Simulation summary

Formula & System & Method & Remark & Result \\
\hline
neutral Li atom interacting with a neutral Tl atom in vacuum & lowest electronic state found, relative to the separate atoms & scalar-relativistic Hartree-Fock & not checked against measurements; lacks spin-orbit coupling, which matters here & interaction energy at a separation of 0.7 Å 152.5 eV; interaction energy at a separation of 0.8 Å 97.77 eV; interaction energy at a separation of 0.9 Å 63.35 eV; interaction energy at a separation of 1 Å 41.68 eV; interaction energy at a separation of 1.1 Å 28.00 eV; interaction energy at a separation of 1.2 Å 19.20 eV \\
freestanding 2H-phase WS$_2$ monolayer with one S atom replaced by W under 2% in-plane biaxial compression & - & dielectric-dependent range-separated hybrid r2SCAN & - & preferred charge state when the Fermi level lies at the middle of the band gap 0.00 e; highest thermodynamically stable charge state 1 e; most negative stable charge state -1 e \\
hydroxylated monoclinic ZrO2(-111), with 4.5 bridging OH per nm² & reaction O-H* + HfCpCl3 → O-HfCl3* + CpH (HfCpCl3 = trichloro(cyclopentadienyl)hafnium), 1.33 nm² cell, gas at 10 Pa & transition-state theory on r2SCAN+rVV10 & this method missed its lab check on sticking probabilities; a higher saddle may lie on the way & log10(k_−1/s⁻¹) for the reverse step at 250 °C 9.5; log10 of the probability of reaction per gas-surface collision at 250 °C 0.0 \\
N_O in amorphous In-Ga-Zn-O (In:Ga:Zn = 1:1:4) & charge 0, with N bonded to Zn at 1.89 Å, Zn at 1.93 Å, In at 2.09 Å & r2SCAN & a learned potential made the glass & net Bader charge of that nitrogen atom -1.12 e \\